1. amorphous InGaZnO4 of low density (5.24 g/cm³), In atom (bonded to 5 O at 2.01 to 2.51 Å), defect-free, quenched sample 6: HSE06 on r2SCAN geometries (remark: such values missed their lab check, which had only other elements; a learned potential made the glass) ¹¹⁵In quadrupolar coupling constant C_Q 298 MHz